Simulation summary

crystal; space group; theory; result
ScZrAl; P4/nmm; r²SCAN; bulk modulus (K) 84.4 GPa
BaCN2; R-3m; r²SCAN; "average net Bader charge per Ba atom 1.61 e; average net Bader charge per C atom 1.66 e; average net Bader charge per N atom -1.64 e"